First-principles data

Calculations on Ru on Hf's site in monoclinic HfO2 (space group P21/c) (charge -1, spin 1/2, about C1 symmetry, nucleus: Ru with 6 O at 1.99 to 2.23 Å, part of the defect and with the most spin) with hybrid DFT (HSE06) (remark: transition-metal guests' couplings missed their lab check; the orbital term is left out, and may be large) yield a ¹⁰¹Ru A-tensor principal component (smallest in magnitude) of 15.6 MHz, a principal ¹⁰¹Ru hyperfine coupling constant (intermediate in magnitude) of 77.7 MHz, an A(¹⁰¹Ru) principal component of largest magnitude of 131 MHz and a core-polarization part of the isotropic ¹⁰¹Ru hyperfine coupling of 22.4 MHz.